First-principles data

According to r2SCAN + spin-orbit coupling, mobile holes (h⁺) in hexagonal HgKSb (No. 194) (remark: The undoped crystal's own electrons and holes change the coefficient by 10 μV/K or more up to 10¹⁹ per cm³ at 300 K, up to 10²⁰ at 600 K and up to 10²⁰ at 900 K, and the second set's often at heavier doping and lower temperature too. Those values, of which some even have their sign reversed, hang on the gap, and on giving electrons and holes the same relaxation time. r2SCAN usually makes a gap too narrow. HSE06 gives these bands a gap of 0.29 eV) has a Seebeck coefficient at 600 K and a carrier concentration of 1e+18 cm⁻³ of -103 uV/K, a Seebeck coefficient at 600 K and a carrier concentration of 1e+19 cm⁻³ of 31 uV/K, a Seebeck coefficient at 600 K and a carrier concentration of 1e+20 cm⁻³ of 191 uV/K and a Seebeck coefficient at 600 K and a carrier concentration of 1e+21 cm⁻³ of 61 uV/K.
According to r2SCAN + spin-orbit coupling, mobile holes (h⁺) in 6R-PbI₂ has a Seebeck coefficient at 600 K and a carrier concentration of 1e+18 cm⁻³ of 648 uV/K, a Seebeck coefficient at 600 K and a carrier concentration of 1e+19 cm⁻³ of 453 uV/K, a Seebeck coefficient at 600 K and a carrier concentration of 1e+20 cm⁻³ of 282 uV/K and a Seebeck coefficient at 600 K and a carrier concentration of 1e+21 cm⁻³ of 164 uV/K.
At the HSE06 + spin-orbit coupling level, conduction-band electrons in orthorhombic MgBa₃Ge₂ (No. 72) shows a Seebeck coefficient at 600 K and a carrier concentration of 1e+18 cm⁻³ of -355 uV/K, a Seebeck coefficient at 600 K and a carrier concentration of 1e+19 cm⁻³ of -289 uV/K, a Seebeck coefficient at 600 K and a carrier concentration of 1e+20 cm⁻³ of -147 uV/K and a Seebeck coefficient at 600 K and a carrier concentration of 1e+21 cm⁻³ of -90 uV/K.
At the HSE06 + spin-orbit coupling level, mobile holes (h⁺) in orthorhombic LiNH₃I (No. 36) shows a Seebeck coefficient at 600 K and a carrier concentration of 1e+18 cm⁻³ of 706 uV/K, a Seebeck coefficient at 600 K and a carrier concentration of 1e+19 cm⁻³ of 508 uV/K, a Seebeck coefficient at 600 K and a carrier concentration of 1e+20 cm⁻³ of 313 uV/K and a Seebeck coefficient at 600 K and a carrier concentration of 1e+21 cm⁻³ of 140 uV/K.
At the r2SCAN + spin-orbit coupling level, electrons in CaBi2O6 (P42/mnm) (remark: The undoped crystal's own electrons and holes change the coefficient by 10 μV/K or more up to 10¹⁸ per cm³ at 300 K, up to 10¹⁹ at 600 K and up to 10¹⁹ at 900 K, and the second set's often at heavier doping and lower temperature too. Those values hang on the gap, and on giving electrons and holes the same relaxation time. r2SCAN usually makes a gap too narrow. HSE06 gives these bands a gap of 0.99 eV) shows a Seebeck coefficient at 600 K and a carrier concentration of 1e+18 cm⁻³ of -137 uV/K, a Seebeck coefficient at 600 K and a carrier concentration of 1e+19 cm⁻³ of -146 uV/K and a Seebeck coefficient at 600 K and a carrier concentration of 1e+20 cm⁻³ of -81 uV/K.
At the HSE06 + spin-orbit coupling level, conduction-band electrons in orthorhombic HfY₂O₅ (No. 63) shows a Seebeck coefficient at 600 K and a carrier concentration of 1e+18 cm⁻³ of -498 uV/K, a Seebeck coefficient at 600 K and a carrier concentration of 1e+19 cm⁻³ of -303 uV/K and a Seebeck coefficient at 600 K and a carrier concentration of 1e+20 cm⁻³ of -129 uV/K.
According to HSE06 + spin-orbit coupling, mobile holes (h⁺) in NiAs-type MgTe has a Seebeck coefficient at 600 K and a carrier concentration of 1e+18 cm⁻³ of 578 uV/K, a Seebeck coefficient at 600 K and a carrier concentration of 1e+19 cm⁻³ of 382 uV/K, a Seebeck coefficient at 600 K and a carrier concentration of 1e+20 cm⁻³ of 201 uV/K and a Seebeck coefficient at 600 K and a carrier concentration of 1e+21 cm⁻³ of 75 uV/K.
At the HSE06 + spin-orbit coupling level, conduction-band electrons in tetragonal Ga₂Se₃ (No. 109) shows a Seebeck coefficient at 600 K and a carrier concentration of 1e+18 cm⁻³ of -602 uV/K, a Seebeck coefficient at 600 K and a carrier concentration of 1e+19 cm⁻³ of -405 uV/K, a Seebeck coefficient at 600 K and a carrier concentration of 1e+20 cm⁻³ of -218 uV/K and a Seebeck coefficient at 600 K and a carrier concentration of 1e+21 cm⁻³ of -83 uV/K.